Simulation summary

[ωB97M-V//ωB97X-D3(BJ)] the gas-phase dissociation iPrOH⁺ → iPr + OH⁺, parent molecule: isopropanol (remark: not checked against measurements): dissociation energy at 0 K = 7.14 eV
[ωB97M-V//ωB97X-D3(BJ)] the gas-phase dissociation BH2(NEt2)⁺ → BH2⁺ + NEt2 (remark: not checked against measurements): dissociation energy at 0 K = 4.90 eV
[ωB97M-V//ωB97X-D3(BJ)] the gas-phase dissociation MnF4⁻ → MnF3⁻ + F (remark: not checked against measurements): dissociation energy at 0 K = 3.99 eV
[ωB97M-V//ωB97X-D3(BJ)] gas-phase dissociation TiCpCl⁻ → TiCl + Cp⁻ (remark: not checked against measurements; a ground state's spin is unsure): dissociation energy at 0 K = 3.28 eV
[ωB97M-V//ωB97X-D3(BJ)] gas-phase reaction MoClBr⁻ → MoBr + Cl⁻ (remark: not checked against measurements): dissociation energy at 0 K = 2.79 eV
[ωB97M-V//ωB97X-D3(BJ)] removal of one neutral oxygen atom from a free, rearranged MnO3Cl⁺ ion to leave MnO2Cl⁺ (remark: not checked against measurements; unsure, as CCSD(T) disagrees; the double hybrid and the other functionals disagree; spin-contaminated): dissociation energy at 0 K = 3.21 eV
[ωB97M-V//ωB97X-D3(BJ)] gas-phase dissociation Fe(allyl)⁺ → Fe⁺ + allyl (remark: not checked against measurements; a ground state's spin is unsure; spin-contaminated): dissociation energy at 0 K = 2.79 eV
[ωB97M-V//ωB97X-D3(BJ)] gas-phase dissociation Hf(NEtMe)3⁺ (rearranged) → Hf(NEtMe)2 + NEtMe⁺ (rearranged) (remark: not checked against measurements): dissociation energy at 0 K = 4.16 eV
[ωB97M-V//ωB97X-D3(BJ)] gas-phase dissociation InMe(NHtBu)⁻ → InMe + NHtBu⁻ (remark: not checked against measurements): dissociation energy at 0 K = 2.23 eV
[ωB97M-V//ωB97X-D3(BJ)] gas-phase dissociation SnCl2(NEt2)⁻ → SnCl(NEt2) + Cl⁻ (remark: not checked against measurements): dissociation energy at 0 K = 1.75 eV
[ωB97M-V//ωB97X-D3(BJ)] gas-phase dissociation Mg(OH)(OEt)⁺ → Mg(OEt)⁺ + OH (remark: not checked against measurements): dissociation energy at 0 K = 2.87 eV
[ωB97M-V//ωB97X-D3(BJ)] gas-phase dissociation SiMe(OH)⁻ → Si(OH) + CH3⁻ (remark: not checked against measurements; more diffuse functions might bind the anion more; the ion is at best metastable): dissociation energy at 0 K = 3.10 eV
[ωB97M-V//ωB97X-D3(BJ)] breakup of the free negative ion ReI4⁻ into ReI3⁻ and I fragments (remark: not checked against measurements): dissociation energy at 0 K = 2.56 eV
[ωB97M-V//ωB97X-D3(BJ)] dissociation of rearranged Ta(SiCl3)Cl4⁺ into Ta(SiCl3)Cl3 and Cl⁺ in the gas phase (remark: not checked against measurements): dissociation energy at 0 K = 8.55 eV
[ωB97M-V//ωB97X-D3(BJ)] the gas-phase dissociation TaO2Br⁺ → TaOBr⁺ + O (remark: not checked against measurements): dissociation energy at 0 K = 4.34 eV
[ωB97M-V//ωB97X-D3(BJ)] gas-phase dissociation As(SiMe3)Cl2⁺ → As(SiMe3)Cl⁺ (rearranged) + Cl (remark: not checked against measurements): dissociation energy at 0 K = 2.76 eV
[ωB97M-V//ωB97X-D3(BJ)] gas-phase fragmentation reaction [Zn(SH)2]⁺ → [SH]⁺ + Zn(SH) (remark: not checked against measurements): dissociation energy at 0 K = 4.32 eV
[ωB97M-V//ωB97X-D3(BJ)] gas-phase dissociation Zr(MeCp)2Me⁻ → Zr(MeCp)2 + CH3⁻ (remark: not checked against measurements; a ground state's spin is unsure): dissociation energy at 0 K = 3.16 eV
[ωB97M-V//ωB97X-D3(BJ)] gas-phase release of a singly charged oxygen cation from SeOF⁺ to form SeF (remark: not checked against measurements): dissociation energy at 0 K = 8.16 eV
[ωB97M-V//ωB97X-D3(BJ)] the gas-phase dissociation InH(OMe)⁺ → In(OMe) + H⁺ (remark: not checked against measurements): dissociation energy at 0 K = 7.37 eV
[ωB97M-V//ωB97X-D3(BJ)] gas-phase dissociation GaH3(py)⁻ → GaH2(py)⁻ + H, py: pyridine (remark: not checked against measurements; a ground state's spin is unsure; spin-contaminated): dissociation energy at 0 K = 3.43 eV
[ωB97M-V//ωB97X-D3(BJ)] gas-phase release of a singly charged iodine cation from SiClI⁺ to form SiCl (remark: not checked against measurements): dissociation energy at 0 K = 4.12 eV
[ωB97M-V//ωB97X-D3(BJ)] gas-phase dissociation Ru(MeCp)(NH2)⁺ → Ru(NH2)⁺ + MeCp (remark: not checked against measurements): dissociation energy at 0 K = 4.86 eV
[ωB97M-V//ωB97X-D3(BJ)] formation of the Mo(CO)(NH3)⁻ product ion from gas-phase Mo(CO)2(NH3)⁻ by CO loss (remark: not checked against measurements; spin-contaminated): dissociation energy at 0 K = 1.69 eV